First-principles data

Formula	Space group	System	Theory	Remark	²⁹Si principal hyperfine coupling constant (smallest in magnitude) [MHz]	²⁹Si A-tensor principal component of second-largest magnitude [MHz]	²⁹Si principal hyperfine coupling constant of largest magnitude [MHz]
silicon-I	-	Al_{Si}-Al_{Si} complex, charge -1, spin 1/2, about D3d symmetry, nucleus: Si with 4 Si at 2.36 Å, 4.37 Å from the atom with the most spin, mean of 6 alike	HSE06	the isotropic part lacks core polarization	1.25	1.61	1.84
low quartz (silica)	-	C_{O}-C_{O} complex, charge -1, spin 1/2, about C1 symmetry, nucleus: Si with 3 O at 1.63 to 1.66 Å and 1 C at 1.81 Å, 1.81 Å from the atom with the most spin	HSE06	the isotropic part lacks core polarization	5.83	19.3	20.1
4H-silicon carbide	P6₃mc	Oᵢ, 4H polytype, charge -1, spin 1/2, about Cs symmetry, nucleus: Si with 4 C at 1.87 to 1.89 Å, 2.73 Å from the atom with the most spin, mean of 2 alike	HSE06	this charge is never the stable one; probably depends on the cell's size; rough, as it's sensitive to the k-mesh; the isotropic part lacks core polarization	-16.8	-16.9	-22.1